Q: What does r2SCAN give for the Sc3SbS (010) surface [C2/c, no. 15]?
A: The surface energy γ is 0.89 J/m².

Q: What does r²SCAN+rVV10 give for BaLiP [P63/mmc, no. 194]?
A: The G is 32 GPa and the Young's modulus E is 77 GPa.

Q: What does r²SCAN+U give for Ti7RuSi8O28 [P1]?
A: The mass density is 3.78 g/cc and the decomposition energy (negative if stable) is 101 meV per atom.

Q: What does r2SCAN give for Na3B5O8S [P21/c, no. 14]?
A: The magnetic moment per atom is 0.00 Bohr magnetons per atom.